First-principles data

Crystal  Case  Method  Remark  Result
w-ZnO:Ca with Ca at 25% of cation sites  (0001) layer biaxially strained by 0%, one Zn36Ca12O48 quasirandom cell, no configurational averaging  r²SCAN+rVV10  -  effective coordination number of Zn 4.0; mean bond length of Zn 1.978 Å; effective coordination number of Ca 4.1; mean bond length of Ca 2.221 Å; effective coordination number of O 3.7; mean bond length of O 2.011 Å
otherwise clean Si(001)-2×1, with one C atom just under the site  reaction Cl* + H* → HCl(g) (recombinative desorption) at neighbouring atoms of two dimers in one row (Si-Cl and Si-H), 2.36 nm² cell  rev-vdW-DF2//r²SCAN+rVV10  r2SCAN+rVV10 missed its lab check on barriers; a bare dimer is flat rather than buckled in some state; a state with two lone dangling bonds may have a lower, spin-polarized form  activation barrier 2.41 eV; overall barrier (largest rise from any state to a later one, desorption included) 2.85 eV